Computed values

At the r2SCAN+rVV10 level, a 2-atom Mo cluster on α-cristobalite SiO2(101) with 4.9 Si-CH3 per nm² (remark: this method missed its lab check; reactions weren't searched for, so a lower one may exist) shows a ΔE (surface-bond-breaking vs lowest-energy intact configuration) of -0.14 eV.